Ge on Si's site near the interface of SiO2 on Si0.75Ge0.25(001) strained to Si, interface 2, depth 3.3 Å into a-SiO2, 4 oxygen neighbors by DFT-HSE06 (remark: one site in one model; shallow levels aren't counted) => equilibrium defect charge state across the full band gap of Si0.75Ge0.25 0.00 e